formula, space group, case, method, remark, result
Hf2ZrInC, P4/mmm, -, HSE06, -, density of states within about 0.4 eV of the Fermi level 0.413 states/eV per atom
Pt6AgSn, P4/mmm, "Mg incorporated on the Ag sublattice, 1/4 substitution", LDA, -, density of states within about 0.4 eV of the Fermi level 0.826 states/eV per atom
Si7C5Ge2, Imm2, "neutral interstitial Si, supercell of 28 atoms", HSE06, -, density of states within about 0.4 eV of the Fermi level 0.094 states/eV per atom
RbInBiH, R3m, "Te incorporated on the Bi sublattice, 1/8 substitution", LDA, doubtful: it includes the strain energy of another functional's geometry, substitution energy -0.3 eV
Cu2ZnGeTe4, I-4, "Si substituting for Te, 1 in 16", r2SCAN+SOC, doubtful: it includes the strain energy of another functional's geometry, substitution energy 1.8 eV
Zr4PtCu, -, "slab model of the (100) surface, thickness ≈ 10 Å", r2SCAN, -, density of states within about 0.2 eV of the Fermi level 1.084 states/eV per atom
MgPt4Ni4, I4/mmm, -, r2SCAN, doubtful, formation energy -0.2 eV per atom
Pt3In2Sb(010) surface, Cmcm, 10.6-Å-thick slab, PET-MAD-S 1.6 (machine-learned potential), -, surface energy 1.0 J/m²
VAu(010) surface, P21/m, 8.2-Å-thick slab, HSEsol+SOC, -, density of states within about 0.2 eV of the Fermi level 0.457 states/eV per atom
InAl3Ga2PAs5, Cm, -, TPSS, doubtful: it includes the strain energy of another functional's geometry, formation energy -0.4 eV per atom
GeSb4S7, P21/m, "Cl incorporated on the S sublattice (site 6 of 7), 1/28 substitution", optB88-vdW, doubtful: it includes the strain energy of another functional's geometry, substitution energy -0.1 eV
Cu2HgSiSe4, Pmn21, "Ti incorporated on the Hg sublattice, 1/4 substitution", r2SCAN, -, calculated widest gap near the Fermi level 0.326 eV; calculated gap between filled and empty levels 0.000 eV